Computed values

SG4 run on RbKBaSnI6 (space group R3) finished: mean electron mass = 0.81 electron masses
MS-B86bl run on NaLiSeO4 (space group I-4) finished: mean electron mass = 0.75 electron masses
PBEsol run on Mg2BeCd3Te6 (space group P3m1) finished: mean electron mass = 0.11 electron masses
PBEsol run on BaAgPO4 (space group I-4) finished: mean electron mass = 0.56 electron masses
PBEsol run on In5P4As (space group I-4m2) finished: mean electron mass = 0.03 electron masses
vdW-DF-cx run on LiZn2AlS4 (space group I-42m) finished: mean electron mass = 0.23 electron masses
r2SCAN+SOC run on Ag2TlBiI4Br2 (space group P1) finished: mean electron mass = 0.65 electron masses
TASK run on Rb2Mg2AsBi (space group P4mm) finished: mean electron mass = 0.27 electron masses
r2SCAN run on ScAuSe2 (space group P-3m1) finished: mean electron mass = 0.43 electron masses
r2SCAN run on Sn2OFI (space group Cmme) finished: mean electron mass = 0.36 electron masses
PBEsol run on K2NaSb (space group F-43m) finished: mean electron mass = 0.10 electron masses
r2SCAN run on MgGa2SnAs4 (space group I-42m) finished: mean electron mass = 0.06 electron masses
LDA run on Rb2SrPb2Se4 (space group C2/m) finished: mean electron mass = 0.30 electron masses
r2SCAN run on CsRbSn2O3 (space group R-3m) finished: mean electron mass = 0.33 electron masses
r2SCAN run on FrRb2I2Br (space group Cm) finished: mean electron mass = 0.36 electron masses
MS0 run on AlWN3 (space group P21/m) finished: mean electron mass = 0.61 electron masses
BLYP run on K2SnSeTe (space group P21/m) finished: mean electron mass = 0.36 electron masses
r2SCAN run on RbPbH2 (space group C2) finished: mean electron mass = 0.37 electron masses
r2SCAN run on MgCd4Te5 (space group I-4m2) finished: mean electron mass = 0.12 electron masses
r2SCAN run on Sr2CdP2 (space group P3m1) finished: mean electron mass = 0.09 electron masses
r2SCAN run on Mg4TaNbN6 (space group Cm) finished: mean electron mass = 0.92 electron masses
PBEsol run on HfSn2PtS8 (space group C2/m) (remark: doubtful) finished: mean electron mass = 0.39 electron masses
r2SCAN run on Mg3In2Se6 (space group R3) finished: mean electron mass = 0.21 electron masses
PBEsol run on Ba2SrAl2O6 (space group C2/m) finished: mean electron mass = 0.41 electron masses
r2SCAN run on BaSrAlNbO6 (space group F-43m) (remark: doubtful) finished: mean electron mass = 1.00 electron masses
SCAN+rVV10 run on KCdCl2Br (space group P4/mmm) finished: mean electron mass = 0.24 electron masses
r2SCAN run on Ge3Si7 (space group Imm2) finished: mean electron mass = 0.27 electron masses
TASK run on BaNiZnCl6 (space group P312) (remark: doubtful) finished: mean electron mass = 6.39 electron masses
MVS run on Rb3MoO3F3 (space group R3) finished: mean electron mass = 3.30 electron masses
PBEsol run on Al5As2Sb3 (space group I-4m2) finished: mean electron mass = 0.38 electron masses
rSCAN run on Pb4O2SBr2 (space group C2/m) finished: mean electron mass = 0.29 electron masses
TM run on Sr6SnS8 (space group Fm-3m) finished: mean electron mass = 0.36 electron masses